DFT results

Task: estimate the rev-vdW-DF2 result for trigonal PoTeSe (P-3m1).
Answer: average volume per atom 31.8 Å³ per atom

Q: What does r²SCAN+rVV10 give for monoclinic CoAu2Te5 (P2/m)?
A: The average volume per atom is 27.0 Å³ per atom.